Simulation summary

Q: What does r²SCAN with HSE06 band edges give for S substituting for O (SO) in aragonite-type BaCO₃ (4c lattice site at (0.09, 0.25, 0.6) in reduced coordinates) (remark: further charges may be stable)?
A: The trap level Et − Ev (+1/0) is 1.25 eV and the trap depth Ec − Et (+1/0) is 5.02 eV.

Task: estimate the HSE06 hybrid DFT result for Al substituting for Si paired with N substituting for O (AlSi–NO) in quartz (O₂Si) (#154).
Answer: trap level Et − Ev (+1/0) 1.51 eV, trap depth Ec − Et (+1/0) 6.27 eV, trap level Et − Ev (0/-1) 3.10 eV, trap depth Ec − Et (0/-1) 4.68 eV, trap level Et − Ev (-1/-2) 5.61 eV and trap depth Ec − Et (-1/-2) 2.18 eV

Task: estimate the r²SCAN with HSE06 band edges result for interstitial P in beta-Si3N4 (P63/m).
Answer: trap level Et − Ev (+2/+1) 1.59 eV, trap depth Ec − Et (+2/+1) 4.18 eV, trap level Et − Ev (+1/0) 2.18 eV, trap depth Ec − Et (+1/0) 3.59 eV, trap level Et − Ev (0/-1) 3.21 eV and trap depth Ec − Et (0/-1) 2.56 eV

Q: What does HSE06 hybrid DFT give for Cl substituting for O (ClO) in alpha-B₆O?
A: The trap level Et − Ev (+1/0) is 2.70 eV and the trap depth Ec − Et (+1/0) is 0.11 eV.